First-principles data

| crystal | space group | theory | remark | net magnetic moment μ [μB per atom] | measured |
|---|---|---|---|---|---|
| tetragonal Al5CoZr | P4/mmm, No. 123 | DFT (r2SCAN) | - | 0.0 | - |
| TaNCl | Pmmn | DFT (r2SCAN) | - | 0.0 | - |
| orthorhombic GaOCl (gallium oxide chloride) | Pca2_1, No. 29 | HSE06+D3 | - | 0.0 | - |
| orthorhombic LaC8 | Fddd, No. 70 | DFT (r2SCAN) | - | 0.0 | - |
| orthorhombic TaCI | Pmmn, No. 59 | r2SCAN+rVV10 | - | 0.0 | - |
| GdLuO2Te | Cmce | DFT (r2SCAN) | - | 0.0 | - |
| FeF2 | C2/m | r2SCAN+U | - | 0.7 | FeF2 (amorphous): saturation moment per atom 1.3 μB (film, approximate; saturated at high field, below 21 K, magnetization) |
| monoclinic Ba2KIO6 | P2_1/c, No. 14 | DFT (PBE) | - | 0.0 | - |
| chalcopyrite zinc germanium dinitride | - | r2SCANh | - | 0.0 | - |
| Ca2SnS4 | Pnma | DFT (r2SCAN) | - | 0.0 | - |
| rhombohedral CuCo6Fe | R-3m, No. 166 | DFT (r2SCAN) | - | 1.8 | - |
| tetragonal Ta2N3 | P-4m2, No. 115 | DFT (PBE) | - | 0.0 | - |
| rhombohedral H30Si14C6O25 | R-3, No. 148 | DFT (r2SCAN) | - | 0.0 | - |
| orthorhombic IrTa | Pnma, No. 62 | DFT (PBE) | - | 0.0 | - |
| hexagonal AlRu3Ti3Ge2 | P-62m, No. 189 | DFT (r2SCAN) | - | 0.0 | - |
| tetragonal MnAg2Cl4 | P-42m, No. 111 | r2SCAN+U+rVV10 | - | 0.0 | - |
| AgInI2 | I4/mcm | rev-vdW-DF2 | - | 0.0 | - |
| Y4ScNi2Bi | I4/mcm | DFT (PBE) | - | 0.0 | - |
| orthorhombic NbFeLiO4 | Imm2, No. 44 | r2SCAN+U | - | 0.0 | - |
| orthorhombic CsSnF3 (cesium trifluorostannate) | Pmmn, No. 59 | rev-vdW-DF2 | - | 0.0 | - |
| orthorhombic InSmBa2Se5 | Cmc2_1, No. 36 | r2SCAN+rVV10 | 4f moments left out | 0.0 | - |
| trigonal Mg2SrN2 | P-3m1, No. 164 | DFT (r2SCAN) | - | 0.0 | - |
| orthorhombic ThCuCsSe3 | Cmcm, No. 63 | r2SCAN+rVV10 | - | 0.0 | - |
| Np2Pt3Si4 | Cmcm | DFT (r2SCAN) | - | 0.0 | - |
| tetragonal VN4Br2 | I4/mmm, No. 139 | r2SCAN+rVV10 | - | 0.0 | - |
| BaAu2F8 | I422 | DFT (r2SCAN) | - | 0.0 | - |
| cubic Au9Mg3Gd4 | Pm-3m, No. 221 | DFT (PBE) | - | 0.9 | - |
| cubic InAu2Dy | Fm-3m, No. 225 | DFT (PBE) | 4f moments left out | 0.0 | - |
| tetragonal Bi2O3 (bismuth sesquioxide) | P4/nmm, No. 129 | optB86b-vdW | - | 0.0 | - |
| Eu2I3Br | P21/m | r2SCAN+rVV10 | - | 2.3 | - |
| La2Ni17 | R-3m | DFT (r2SCAN) | - | 0.5 | - |
| α-dicalcium silicate hydrate (Ca2SiO5H2) | - | DFT (r2SCAN) | - | 0.0 | - |